{"compound": "short-circuited Cr(110)/Pca2_1-Hf0.5Zr0.5O2(001)/Cr(110) heterostructure", "system": "8 cation planes thick, ordered alloy, bcc Cr strained to fit the film, abrupt single-domain model, polarization counted from cubic fluorite, polarized from bottom to top, with one O moved from the film's outermost layer into the electrode at the top interface, one per 79 Å², neutral cell", "method": "RPBE on r2SCAN+rVV10 geometries", "remark": "the same calculation in r2SCAN+rVV10 missed its lab check; the electrode is strained by up to 5.4%", "energy to transfer that O atom into the electrode [eV]": 2.98}
{"compound": "a shorted capacitor of polar (Pca21) HfO2 (001) between Mo(110) electrodes", "system": "8 cation planes thick, bcc Mo strained to fit the film, abrupt single-domain model, polarization counted from cubic fluorite, polarized from bottom to top, with one O moved from the film's outermost layer into the electrode at the bottom interface, one per 79 Å², neutral cell", "method": "PBEsol with a finer k-mesh on r2SCAN+rVV10 geometries", "remark": "the same calculation in r2SCAN+rVV10 missed its lab check", "energy to transfer that O atom into the electrode [eV]": 2.70}